According to r2SCAN, interstitial H in Mn2Rh3Sb in P-3m1 has a binding energy of a single interstitial H atom of -0.48 eV, an excess volume of the cell with one added H atom over the pristine cell of 1.8 Å3, a net spin moment change of the simulation cell after inserting one hydrogen atom of -4.27 μ_B and a drop in the cell's total magnetization with one H atom added of 4.27 μ_B. At the r²SCAN+rVV10 level, O₈Pa₃Rb in P3̄m1 shows a volume per atom of 14.8 Å3/atom. According to r2SCAN, TiPd3Zn2 in P2/m has a mass density of 9.52 g/cm³, an E_compound − E_competing phases of 62 meV/atom, a crystal binding energy relative to isolated atoms of 3.88 eV atom⁻¹ and a DOS at E_F of 0.46 per eV per atom. According to r2SCAN, LaNPt in P4₂/mmc has an E_form of -1.04 eV atom⁻¹. At the r²SCANh level, SrSnTe2 in P-3m1 shows a volume per atom of 35.0 Å3/atom. According to r2SCAN, AlIr₂Mg₂ in I4/mmm has a shear elastic modulus of 83 GPa and an elastic modulus of 198 GPa. According to r2SCAN, SnGe2Si in Cmcm has a shear elastic modulus of 47 GPa and an elastic modulus of 114 GPa. At the PBEsol level, Na2O2 in P-62m shows a mass density of 2.64 g/cm³ and an E_compound − E_competing phases of -60 meV/atom. In the lab, it shows a density of 2.6 g/cm³ (hexagonal).